1. tetragonal Co2AuSe4 [I4_1/amd, No. 141], neutral B interstitial, 28-atom supercell: r²SCAN+rVV10 D(E) averaged from about 0.4 eV below to about 0.4 eV above E_F 0.327 states/eV per atom
2. Be12Au [I4/mmm], Cu substituting for Au, 1 in 4: r²SCAN-L D(E) averaged from about 0.4 eV below to about 0.4 eV above E_F 0.247 states/eV per atom